Calculated properties

Formula & Space group & Method & Hole effective mass m$_{h}$* harmonically averaged over directions [m₀] \\
\hline
Sn3MgO4 & P4mm & DFT-LDA & 0.483 \\